Within r2SCAN meta-GGA, CoGe2Li in Cmcm, #63 is found to have a formation energy of -0.14 eV per atom. Within r2SCAN+rVV10, KNi2P2 in C2/m, #12 (no spin) is found to have a formation energy of -0.58 eV per atom. Measurements on CCsNS (Pnma) find a formation enthalpy of -50 kcal/mol (298 K, thiocyanate). Within r2SCAN+rVV10, CCsNS in Pnma, #62 is found to have a formation energy of -0.58 eV per atom. I2La10Pb5 in Cm, #8 was studied in r2SCAN meta-GGA, where its formation energy equals -0.89 eV per atom. Within r2SCAN meta-GGA, H6MgO6Si in P1, #1 is found to have a formation energy of -1.73 eV per atom. Within r2SCAN+rVV10, Ba2P2PoS5 in P-1, #2 is found to have a formation energy of -1.24 eV per atom. LuPtRhSi in Cmcm, #63 was studied in r2SCAN meta-GGA, where its formation energy equals -1.25 eV per atom. Within DFT (PBE), Cl6In3Lu in R3, #146 is found to have a formation energy of -1.44 eV per atom.